Calculations on the aqueous oxidation of the Si-Sb bond of SiH2(OH)-SbH2 (a cluster model of antimony-doped silicon) by H2O2 (3 further explicit waters, etchant at 1 mol/L, multistep oxidation) with ωB97M-V/SMD//B3LYP-D4 (remark: this method missed its lab check; in ωB97M-V/SMD it lies below a neighboring minimum, so is no barrier from that side) yield a first transition-state free energy with respect to infinitely separated reactants (silicon–oxygen bond formation and hydrogen transfer, 25 °C) of 75.8 kJ mol⁻¹.
Calculations on Ta(HBr)(NH)Br adsorbed on N-terminated ε-TaN(10-11) with rev-vdW-DF2 yield a Bader charge on the adsorbate (net) of -0.53 e, a work function shift on adsorption at 1 adsorbate per 1.12 nm² of -0.53 eV and a largest harmonic frequency of the adsorbed species of 3316 1/cm.
Calculations on the gas-phase dissociation TaCl3(OiPr) → TaCl3 + OiPr with PBE0-D3(BJ)//ωB97X-D3(BJ) (remark: not checked against measurements; a ground state's spin is unsure) yield a bond dissociation energy at 0 K of 4.58 eV.
Calculations on the initial uptake of (cyclopentadienyl)tris(dimethylamido)hafnium after the inhibitor trimethylamine (100 Pa; a full layer wherever it stays) on bare Ru(0001) versus amorphous HfO2 with 6.7 OH per nm² (precursor at 10 Pa) with transition-state theory on r2SCAN+rVV10 (no better than guessing on published processes) (remark: this method missed its lab check on sticking probabilities; first steps on ideal surfaces, not a film's selectivity; one patch of a glass that a learned potential made; this approach missed its lab check on selectivity; uptake on Ru(0001) may be too high) yield a log10 of the uptake selectivity for Ru(0001) over HfO2 (ratio of rates) at 150 °C of -16.2, a log10 of the uptake selectivity for Ru(0001) over HfO2 (ratio of rates) at 250 °C of -15.2 and a log10 of the uptake selectivity for Ru(0001) over HfO2 (ratio of rates) at 350 °C of -14.5.
Calculations on the reaction Ru(acac)3(g) + 57/2 O3(g) → Ru(s) + 9 CO2(g) + 6 CO(g) + 57/2 O2(g) + 21/2 H2O(g) (acac: acetylacetonate) with ωB97M-V with measured sublimation enthalpies (remark: this method missed its lab check) yield a reaction enthalpy ΔH at T = 298 K of -111.38 eV.
Calculations on Hf0.5Zr0.5O2:Sn (Pca2₁, Sn on 6.25% of cation sites) (stress-free, one quasi-random Hf15Zr15Sn2O64 cell, uniform polarization reversal with the polar and spacer layers swapping roles) with HSE06 on r2SCAN+rVV10 geometries (remark: not checked against measurements; may be too low, as this method's own top may lie elsewhere; another path to the same state is lower) yield a polarization reversal barrier of 27.2 meV per formula unit.
Calculations on the protolytic elimination of HCl from SiCl4 + HN(CH3)2 to form SiCl3N(CH3)2 in the gas phase with CCSD(T)//ωB97X-D3(BJ) yield a molar reaction enthalpy ΔrH at T = 298 K of 4.9 kJ mol⁻¹.
Calculations on (Ga, Ta) co-doped monoclinic HfO2 (P21/c) with 12.5% Ga and 12.5% Ta on the cation sites (stress-free, one quasi-random Hf24Ga4Ta4O64 cell) with r2SCAN+rVV10 yield a mean strain-clamped static permittivity, electronic plus ionic of 18.9, a smallest eigenvalue of the static εr tensor at zero strain change of 15.8, an intermediate principal low-frequency dielectric constant at constant strain, ionic plus electronic of 19.6 and a largest principal low-frequency dielectric constant, clamped (fixed strain) of 21.3.
With RPBE//r2SCAN+rVV10, we obtain for a reorganized amorphous HfO2 surface with F after removal of 3.3 O/nm² and addition of 2 F in place of each (1.20 nm² cell) (remark: a rebuilt layer, which a real surface needn't reach; one patch of a glass that a learned potential made; the slab may be too thin) a vacuum level shift relative to the unmodified surface, referenced to the electrostatic potential deep in the slab of 0.48 eV.
With PBEsol on r2SCAN geometries, we obtain for dissolved Fe in NiSi (Pnma) (rich limits set by the pure elements or spontaneous vacancies, ignoring other compounds) (remark: not checked against measurements) an equilibrium interstitial diffusion activation energy Q in the Ni-rich limit, measured from its lowest-energy site of 3.29 eV and an equilibrium interstitial diffusion activation energy Q in the Si-rich limit, measured from its lowest-energy site of 4.47 eV.
With DFT (r2SCAN), we obtain for O incorporated on the C sublattice in 3C-SiC (in its lowest form at each charge) (remark: not checked against measurements) an isotropic elastic dipole in charge state +2 with the Fermi level at the VBM (positive for lattice expansion) of -1.8 eV.
Calculations on Hf-alloyed anatase TiO2 with 1 Hf on the Ti sublattice per 8 formula units ((001) film at 0% biaxial strain, space group P-42m, the ideal anatase cell's axes a ≤ b) with DFT (PBEsol) (remark: the same calculation in PBEsol on the r2SCAN+rVV10 structure missed its lab check) yield an electronic dielectric constant along a of 6.49, an ε∞ (E ∥ b) of 6.49 and an ε∞ along c of 5.90.
Calculations on SiCl2* → SiCl* + Cl* on Mo(110) precovered with 14.3 Si/nm² (1.12 nm² cell) with rev-vdW-DF2 yield a breaking Si-Cl bond distance at the TS of 2.45 angstrom, a modulus of the imaginary harmonic frequency of the transition structure on a rigid slab of 134 1/cm, a net atomic Bader charges summed over the adsorbate in the transition state of -0.32 e and a ZPE correction to Ea,fwd of -0.02 eV.
With transition-state theory on optB88-vdW//r2SCAN+rVV10, we obtain for Mo(CO)6 adsorbed on a full inhibitor layer of 2,2,6,6-tetramethyl-3,5-heptanedione (enol) (bound by Hthd → C11H19O2* + ½ H2; 1.3 per nm²), less one molecule per cell, on bare W(110) (1.48 nm² cell, gas at 10 Pa) (remark: not checked against measurements; the adsorbed molecule has taken so much charge that it has all but reacted; with estimated vibrations) a log10 of the equilibrium fractional coverage of the molecular (non-dissociated) precursor state at 250 °C, ignoring its reactions of 0.0.
Calculations on an O atom (bonded to 4 In; 3.75 Å from the defect) at interstitial H (charge -1; as H on metal; nearest metals In at 1.8 Å, In at 1.9 Å, Ga at 2.8 Å, Ga at 3.0 Å and Ga at 3.7 Å) in In-Ga-O in the amorphous phase (In:Ga at. ratio 3:1) with HSE06 on r2SCAN geometries (remark: such values missed their lab check; a learned potential made the glass; usually not the lowest form at this charge) yield a nuclear quadrupole coupling constant C_Q of ¹⁷O of 1.78 MHz.
Calculations on vacancy-compensated Er-doped Pca2₁ Hf0.5Zr0.5O2, Er on 6.25% of cation sites and vacancies on 1.56% of O sites ((111) film at -2% biaxial strain, one quasi-random Hf15Zr15Er2O63 cell, single domain, axis 1 the long one and 3 along the polarization as counted from fluorite) with DFT (PBEsol) (remark: not checked against measurements) yield a piezoelectric modulus e33 of -1.68 C m⁻², a piezoelectric modulus e31 of -0.79 C m⁻², a piezoelectric modulus e32 of -1.57 C m⁻², a piezoelectric modulus e15 of -0.08 C m⁻² and a piezoelectric modulus e24 of 0.78 C m⁻².
With r2SCAN+rVV10, we obtain for lanthanum- and germanium-doped Pca2_1 ZrO2 with the two dopants on 6.25% and 3.12% of the cation sites respectively and 1.56% of the O sites vacant for charge compensation (stress-free, one quasi-random Zr29La2GeO63 cell) an effective coordination number (ECN) of La of 7.1, a mean bond length at La sites of 2.396 angstrom, an effective coordination number (ECN) of Zr of 6.5, a mean bond length at Zr sites of 2.142 angstrom, an effective coordination number (ECN) of Ge of 4.0 and a mean bond length at Ge sites of 1.804 angstrom.
Calculations on the gas-phase dissociation Ir(PMe3)⁺ → Ir + PMe3⁺ with ωB97M-V//ωB97X-D3(BJ) (remark: not checked against measurements; unsure, as CCSD(T) disagrees; includes a large, rough spin-orbit shift) yield a fragmentation energy at 0 K of 3.80 eV.
With RPBE, we obtain for a single Cu adatom on Co(0001) a minimum adatom–Co distance in the ground-state adsorption geometry of 2.44 angstrom, an elevation above the unadsorbed surface's outermost atom at the energetically lowest site of 1.95 angstrom, a Bader charge q in the most favorable site of 0.00 e, an absolute value of the Hirshfeld-projected spin moment on the adatom, most stable site of 0.09 μB and an energy of the hcp hollow relative to the fcc hollow of -0.019 eV.
Calculations on the first intermediate in the aqueous cleavage of the Si-N bond of SiF3-N(SiH3)2 (a cluster model of silicon nitride) by H3PO4 with H3O⁺ (3 further explicit waters, etchant at 1 mol/L, its parts already together, associative path; at this point: adduct) with ωB97M-V/SMD//B3LYP-D4 yield a WBI(Si–N_leaving) of 0.76, an IAO partial charge of the central Si of 1.97 e, an IAO atomic charge on the departing N atom of -1.34 e and a Si-O WBO (newly formed bond) of 0.46.
With hybrid DFT (HSE06), we obtain for an O monovacancy paired with a H interstitial in HfZrO4 (#7) (an ordered alloy, in its lowest form at each charge) (remark: the supercell may bias an open shell's anisotropy; not checked against measurements) an E_f(strained) − E_f(unstrained) for q = -2 at EF = E_VBM, hydrostatic ΔV/V0 = -1.5% of 47 meV, an E_f(strained) − E_f(unstrained) for q = -2 at EF = E_VBM, hydrostatic ΔV/V0 = +1.5% of -42 meV, a change in defect formation energy at -2% biaxial strain in the (001) plane for charge state -2, with the Fermi level at the VBM of -185 meV, a strain-induced shift in formation energy for charge state q = -2 with EF at the valence band maximum, uniaxial stress along [100], ε = -1% of -57 meV and a strain-induced shift in formation energy for charge state q = -2 with EF at the valence band maximum, uniaxial stress along [100], ε = +1% of 51 meV.
Calculations on C incorporated on the N sublattice in h-BN (#194) (at the measured lattice, charge 0, spin 1/2, about D3h symmetry, nucleus: B with 2 N at 1.44 Å and 1 C at 1.51 Å, 1.51 Å from the atom with the most spin, mean of 3 alike) with r2SCAN on HSE06 geometries yield an e²qQ/h for ¹¹B of 4.20 MHz and an integrated spin magnetization in the atom's Voronoi volume of 0.032 electrons.
Calculations on the gas-phase dissociative electron attachment e⁻ + InMe → In + CH3⁻ with CCSD(T)//ωB97X-D3(BJ) (remark: not checked against measurements) yield a thermochemical reaction threshold ΔE(0 K) of 2.14 eV.
With ωB97M-V//ωB97X-D3(BJ), we obtain for the gas-phase reaction C6H5NH2 + Si(O)(OSiH3)2 → Si(OH)(OSiH3)2(NHC6H5) (second reactant: a molecular model of a silanone, which is an Si=O; surface modeled: silica) (remark: not checked against measurements) a H(TS) − H(separated reactants) at 298 K on the singlet (S = 0) surface of -89.9 kJ mol⁻¹.
With HSE06 + one-dimensional multiphonon theory, we obtain for Sc incorporated on the Ga sublattice paired with a N monovacancy in GaN (net spin 1 μB at charge +2 and 0 μB at charge +1) (remark: other routes probably dominate; such values missed their lab check badly, and real capture can be far faster) a direct multiphonon electron capture cross-section at 300 K, charge state +2 of 1.1e-23 cm², a direct multiphonon electron capture cross-section at 450 K, charge state +2 of 6.2e-22 cm², an electron trapping coefficient at 300 K via direct multiphonon emission, trap charge state +2 prior to capture of 2.9e-16 cm³/s and an apparent activation energy for thermally activated electron capture, from σn(T) near 300 K, capture at charge +2 of 0.23 eV.
With ωB97M-V//ωB97X-D3(BJ), we obtain for gaseous V(O)H (name: hydridooxovanadium) (remark: the singlet is spin-contaminated, so the true gap is probably about twice this) an Eel(S = 0) − Eel(S = 1) of 0.40 eV.
With HISS, we obtain for O vacancy with added H near the amorphous Al2O3/amorphous InGaZnO4 interface (1.5 Å into the amorphous InGaZnO4 from interface 1) (remark: one site in one model; the glass itself may hold the carrier; the passivant doesn't stay bonded at the defect; a nearby site is lower; a lower state of another sort isn't counted; the same calculation in HSE06 missed its lab check) a (+3/+1) charge transition level above the a-InGaZnO4 VBM of 3.24 eV.
With HSE06 ΔSCF on r2SCAN geometries, we obtain for an O atom (neighbours Zn at 1.91 Å (which has 4 O), Zn at 1.93 Å (3 O), In at 2.19 Å (5 O), In at 2.41 Å (6 O); 3.43 Å from the defect) at an O vacancy (charge +2; the missing O was bonded to 2 In and 1 Zn; nearest metals In at 2.0 Å, In at 2.1 Å, Zn at 2.8 Å, Zn at 3.3 Å and Zn at 3.5 Å) in In-Zn-O in the amorphous phase (In:Zn at. ratio 1:1) (remark: not checked against measurements; a learned potential made the glass; without the cell's charged background, about 0.2 eV higher per unit of positive charge) an O 1s XPS binding energy shift vs. the mean over O atoms in the defect-free film of 0.45 eV.
With RPBE on r2SCAN geometries, we obtain for a W interstitial in HfN (#225) (remark: not checked against measurements) a solution energy of W relative to bulk W of 10.99 eV.
Calculations on F-doped amorphous In-Ga-O (one F_O, In:Ga = 1:1) (at an O site originally bonded to Ga at 1.83 Å, In at 2.11 Å, In at 2.16 Å) with DD-PBE0 (remark: a learned potential made the glass; not checked against measurements; one site in one model; includes a lasting rearrangement of the glass) yield a (1−/1+) level's depth below the conduction band minimum of -0.12 eV.
With rev-vdW-DF2//r2SCAN+rVV10, we obtain for the reaction MoCl5 → MoCl4* + Cl* at a full inhibitor layer of ethanethiol (bound by EtSH + OH* → C2H5S* + H2O; 4.5 per nm²) on a-Al2O3 (7.2 OH/nm²) (1.11 nm² cell) (remark: not checked against measurements; from a constrained structure, not a true saddle; one patch of a glass that a learned potential made; the slab has a lower form) a transition-state level, with the zero of energy at the separated reactants of 1.17 eV, an activation energy from the adsorbed state of 2.21 eV and a TS energy on the inhibited surface relative to that on the uninhibited surface, each at its best site of 2.58 eV.
Calculations on initially bare α-quartz SiO2(0001), closed by siloxane bridges, after replacing 3.5 O per nm² by 2 F each (1.44 nm² cell) with RPBE//r2SCAN+rVV10 (remark: a rebuilt layer, which a real surface needn't reach) yield a vacuum level shift relative to the unmodified surface, referenced to the electrostatic potential deep in the slab of 0.55 eV.